Crystal & Space group & Case & Functional & Remark & Result \\
\hline
AsLaO & P21/m & - & DFT (r2SCAN) & - & volumetric mass density 5.82 g cm⁻³; energy above the convex hull of competing phases 4 meV atom⁻¹; energy of cohesion 5.74 eV per atom; N(EF) 0.10 per eV per atom \\
hafnium tin oxide (Hf7SnO16) & I-4m2 & - & DFT-PBEsol & - & mean atomic volume 11.0 Å³/atom \\
β-aluminum titanate & - & - & hybrid DFT (HSE06) & - & mean atomic volume 10.1 Å³/atom \\
AgAuIn2Se2Te2 & C2 & - & r2SCAN+rVV10 & - & volumetric mass density 6.52 g cm⁻³; energy above the convex hull of competing phases 74 meV atom⁻¹; energy of cohesion 3.17 eV per atom; N(EF) 0.00 per eV per atom \\
strontium thorium arsenide (SrThAs2) & R-3m & (10-17) surface & r2SCAN+rVV10 & - & surface energy γ 0.99 J m-2 \\
AsGa7N8 & Cm & - & r2SCAN+rVV10 & - & bulk modulus B0 105 GPa \\
intermetallic MnFe8Rh3(100) slab & Pmmm & - & DFT (r2SCAN) & - & surface energy γ 2.29 J m-2 \\
TiMo2Al & Fm-3m & - & DFT (r2SCAN) & the magnetic order is undecided & highest magnetic moment on any atom 0.26 μ_B; net magnetization 0.18 T; abs(P(EF)) 12 %; ferromagnetic stabilization energy relative to the lowest competing magnetic order 1.5 meV per magnetic atom \\
Na4Au2O & P4/nmm & - & DFT (r2SCAN) & - & bulk modulus B0 53 GPa \\
Ca2Fe4GdNaO24Ti8 & Pm & - & r2SCAN+U & the magnetic order is undecided & highest magnetic moment on any atom 6.85 μ_B; net magnetization 0.19 T; ferromagnetic stabilization energy relative to the lowest competing magnetic order -4 meV per magnetic atom \\
intermetallic Hf3TaNi2(110) slab & Fd-3m & no spin & DFT (r2SCAN) & - & surface energy γ 2.28 J m-2 \\
platinum vanadium oxide (PtVO4) & I41md & temperature: 300 & Boltzmann equation in r2SCAN+U & - & average phonon linewidth-to-frequency ratio at room temperature from the Boltzmann transport equation with r2SCAN+U 0.95 %; wave-like tunneling fraction of the lattice thermal conductivity at room temperature from the Boltzmann transport equation with r2SCAN+U 1.76 % \\
zinc-blende GaSb & F-43m & wavelength: 670, thickness: 2000, diameter: 20, bias: 3, gap: HSE06, bands: semilocal & a photodiode's simulation (drift-diffusion, with HSE06's gap and AMSET on r2SCAN's bands) & - & photodetector bandwidth 63.00 GHz; quantum efficiency at a wavelength of 670 nm 100 %; η × f_3dB 62.99 GHz; saturation current density J_sat 7368.4 A/cm² \\
AlN3SiSr & Cc & - & hybrid DFT (HSE06) & - & theoretical direct band gap 4.74 eV; theoretical fundamental gap including spin–orbit effects 4.59 eV \\
chalcopyrite MgP2Sn(102) slab & - & - & r2SCAN+rVV10 & - & surface energy γ 0.93 J m-2 \\
FO2W & P3121 & - & r2SCAN, for the best-conducting or the mean polarisation & - & lowest plasmon energy (best-conducting or mean polarization) 2.70 eV \\
Cs2RbSbTe3 & Pnma & no spin & r2SCAN+rVV10 & - & mean atomic volume 50.2 Å³/atom \\
LiIn2GeSb & I212121 & no spin & DFT (r2SCAN) & - & mean atomic volume 26.8 Å³/atom \\
titanium nickel phosphide (Ti3Ni20P6) & Fm-3m & - & DFT-PBEsol & - & shear modulus 52 GPa; E 143 GPa \\
Cu3ITe3Ti & R3m & temperature: 300, bands: hse06, carriers: electrons, doping: 19 & r2SCAN's bands fitted to HSE06's (with spin-orbit coupling) & - & band gap used in the calculation (HSE06 with spin-orbit coupling) 1.48 eV \\
Ba2ZnGa7 & P-4m2 & - & DFT (r2SCAN) & - & shear modulus 34 GPa; E 83 GPa \\
HfIr3H & P4/mmm & - & DFT (r2SCAN) & - & bulk modulus B0 294 GPa \\
Zn3Mn5O8 & P1 & - & r2SCAN+U & - & mean atomic volume 12.8 Å³/atom \\
thulium sulfide (Tm3S4) & Pmmm & - & r2SCAN+rVV10 & - & mean atomic volume 22.5 Å³/atom \\
NaAg3NiPdO6 & R3c & - & DFT (r2SCAN) & - & shear modulus 35 GPa; E 97 GPa \\
lanthanum indium gallium oxide (La3In2Ga3O12) & Ia-3d & - & hybrid DFT (HSE06) & - & theoretical direct band gap 4.57 eV; theoretical fundamental gap including spin–orbit effects 4.56 eV; volumetric mass density 6.41 g cm⁻³; energy above the convex hull of competing phases -34 meV atom⁻¹ \\
Zn3CrN4 & Pmn21 & - & G0W0 with spin-orbit coupling & - & theoretical energy band gap 2.04 eV \\
dysprosium erbium lead boride (Dy3Er3Pb2B2) & Pmmm & - & Meep, on r2SCAN & - & wire-grid extinction ratio (ER) at λ = 365 nm 41.7 dB; wire-grid transmittance T at λ = 365 nm 63 % \\
intermetallic HfTiPt4Zn2(111) slab & P4/mmm & - & DFT (r2SCAN) & - & work function φ 4.30 eV \\
intermetallic Ta8MoGa2Sn & C2/c & - & r2SCAN, intrinsic part, bands filled at 300 K & - & SHC for spin along the spin-current direction (r2SCAN) 459 ħ/e S/cm; r2SCAN SHC -426 ħ/e S/cm \\
ZrN (zirconium nitride) & P63/mmc & spin-orbit: if heavy & DFT (r2SCAN) & - & ρph(300 K) along the best-conducting direction (r2SCAN, SOC-corrected where applicable) 18.28 micro-ohm cm; resistivity along the most resistive direction divided by that along the least resistive (r²SCAN, any spin-orbit correction included) 2.63; electrical resistivity due to phonon scattering at 77 K in the Ziman approximation, using r2SCAN with any correction for spin-orbit interaction 2.13 micro-ohm cm; (1/ρ)(dρ/dT) of the phonon-limited resistivity at room temperature in r2SCAN with any SOC correction 0.458 % per K; electron transport relaxation time τtr at room temperature (Drude model, r2SCAN, incl. any SOC correction) 29.0 fs; Drude plasma frequency from r2SCAN, SOC-corrected where applicable 2.33 eV \\
barium hafnium arsenide (Ba4HfAs4) & P-43n & (100) surface & r2SCAN+rVV10 & - & surface energy γ 0.81 J m-2 \\